{"formula": "Pt3Ca–amorphous SiO2 interface", "xc": "r2SCAN with HSE06 band edges", "remark": "a learned potential made the glass; doubtful", "hole barrier height [eV]": 5.766}
{"formula": "Imm2 Cu2GeTe3(101) on R-3m Ge4As2Te7(0001)", "xc": "r2SCAN+rVV10 with HSE06 band edges", "remark": "this method failed a lab check: a barrier's change between two metals on one substrate", "hole barrier height [eV]": -0.08}
{"formula": "crystalline MoZrC2–amorphous ZrO2 interface, with 4.5 interfacial O atoms per nm²", "xc": "r2SCAN with HSE06 band edges", "remark": "a learned potential made the glass; doubtful", "hole barrier height [eV]": 3.937}
{"formula": "W3Pb–amorphous HfSiO4 interface", "xc": "r2SCAN with HSE06 band edges", "remark": "a learned potential made the glass; doubtful", "hole barrier height [eV]": 4.229}
{"formula": "CoTi–amorphous HfSiO4 interface", "xc": "r2SCAN with HSE06 band edges", "remark": "a learned potential made the glass; doubtful", "hole barrier height [eV]": 4.708}
{"formula": "largely disordered Tl3Ti on amorphous HfO2 with 7 O/nm² between them", "xc": "r2SCAN with HSE06 band edges", "remark": "a learned potential made the glass; doubtful", "hole barrier height [eV]": 3.711}
{"formula": "crystalline HfNb–amorphous Al2O3 interface, with 7 interfacial O atoms per nm²", "xc": "r2SCAN with HSE06 band edges", "remark": "a learned potential made the glass; doubtful", "hole barrier height [eV]": 5.049}
{"formula": "Ta3In on amorphous SiO2", "xc": "r2SCAN with HSE06 band edges", "remark": "a learned potential made the glass; doubtful", "hole barrier height [eV]": 5.142}
{"formula": "crystalline TaZrN2 on amorphous ZrO2 with 4.5 O/nm² between them", "xc": "r2SCAN with HSE06 band edges", "remark": "a learned potential made the glass; doubtful", "hole barrier height [eV]": 3.701}
{"formula": "amorphous Y0.7Ge0.3O1.65 on GaN", "xc": "r2SCAN with hybrid band edges", "remark": "a learned potential made the glass", "valence band offset ΔEv (positive if lower in Y0.7Ge0.3O1.65) [eV]": 1.339}
{"formula": "GaN–amorphous Ta0.7Mg0.3O2.05 interface", "xc": "r2SCAN with hybrid band edges", "remark": "a learned potential made the glass", "valence band offset ΔEv (positive if lower in Ta0.7Mg0.3O2.05) [eV]": 1.26}
{"formula": "PdZr–amorphous HfO2 interface", "xc": "r2SCAN with HSE06 band edges", "remark": "a learned potential made the glass; doubtful", "hole barrier height [eV]": 4.371}
{"formula": "crystalline Nb3ZrN4 on amorphous HfO2 with 4.5 O/nm² between them", "xc": "r2SCAN with HSE06 band edges", "remark": "a learned potential made the glass; doubtful", "hole barrier height [eV]": 3.085}
{"formula": "Zr3Fe–amorphous ZrO2 interface", "xc": "r2SCAN with HSE06 band edges", "remark": "a learned potential made the glass; doubtful", "hole barrier height [eV]": 4.229}
{"formula": "crystalline Ni3Al–amorphous ZrO2 interface, with 4.5 interfacial O atoms per nm²", "xc": "r2SCAN with HSE06 band edges", "remark": "a learned potential made the glass; doubtful", "hole barrier height [eV]": 3.339}
{"formula": "V3Sr–amorphous SiO2 interface", "xc": "r2SCAN with HSE06 band edges", "remark": "a learned potential made the glass; doubtful", "hole barrier height [eV]": 6.352}